Calculated properties

Compound & Space group & Case & Functional & Remark & Result \\
\hline
ordered InAs$_{0.25}$P$_{0.75}$ & Cm, monoclinic & - & GGA-PBEsol & - & ΔE$_f$ -0.20 eV/atom \\
Nb$_5$Pt & Cmmm, orthorhombic & - & r²SCAN & - & ΔE$_f$ -0.27 eV/atom \\
TiHf$_2$B$_6$ & P6/mmm, hexagonal & on the lattice of ScHf2B6 & r²SCAN & - & calculated band gap 0.00 eV \\
Ca$_2$IrInN & P4/mmm, tetragonal & - & PET-OMat-S (machine-learned potential) & - & bulk modulus K 74 GPa \\
Cu$_3$AgGe$_2$Se$_2$Te$_4$ & P1, triclinic & - & GGA-PBEsol & - & shear sound speed (polycrystalline) 1.766 km/s; θ$_D$^el 201.2 K \\
RuSbAs & P2$_1$/c, monoclinic & - & r²SCAN & without LO-TO splitting & highest optical phonon frequency at Γ 286 cm^-1 \\
Sr$_2$Hf$_3$S$_8$ & C2/m, monoclinic & - & r²SCAN & - & volume 25.6 Å³/atom \\
Rb3AuI2 & Immm & - & HLE17 & - & hole effective mass (harmonic mean over directions) 3.617 m0 \\
CuAlSTe & Cc, monoclinic & +3% biaxial strain in the (001) plane & CAM-B3LYP+SOC & - & calculated lowest direct bandgap 5.019 eV \\
FeCo$_3$Ga$_4$ & P4/mmm, tetragonal & - & GGA-PBEsol & doubtful & net magnetic moment μ 0.02 μ_B/atom \\
Sc2CuIn & P4/mmm & - & SG4 & - & elastic stiffness constant C$_{13}$ 69.59 GPa; elastic stiffness constant C$_{33}$ 112.6 GPa; elastic stiffness constant C$_{44}$ 62.53 GPa; Poisson's ratio (Hill) 0.281; aggregate compressional wave velocity V$_P$ 4.945 km/s; shear sound speed (polycrystalline) 2.731 km/s \\
CoPtGe & F$\bar{4}$3m, cubic & - & r²SCAN & - & average DOS within approximately ±0.2 eV of the Fermi level 0.501 states/eV per atom; mean Fermi velocity ⟨v$_F$⟩ 5.806 10⁵ m/s \\